[DFT (r2SCAN)] H-decorated V_As near the interface between Al₂O₃ and cation-terminated In₀.₅Ga₀.₅As(001), 7.9 Å into the In0.5Ga0.5As from interface 1, the upper cation-terminated (001) face of In0.5Ga0.5As against Al2O3 (remark: one site in one model; shallow levels aren't counted): stable charge state across the In₀.₅Ga₀.₅As band gap = 0.00 e